Calculated properties

amorphous InGaZnO4 cooled from the melt at 3 K/ps, In atom (neighbours O at 2.13, 2.16, 2.16, 2.17, 2.25 and 2.27 Å; nearest metal Zn at 3.00 Å; 2.47 Å from the defect) at interstitial H (charge +1; as a hydroxyl; nearest metals Zn at 2.3 Å, Ga at 2.4 Å, In at 2.5 Å, In at 2.8 Å and Zn at 3.0 Å) by HSE06 ΔSCF on r2SCAN geometries (remark: not checked against measurements; a learned potential made the glass; includes a lasting rearrangement of the glass; without the cell's charged background, about 0.2 eV higher per unit of positive charge) -> core-level In 3d binding-energy shift (relative to its element's mean in the defect-free film) -0.19 eV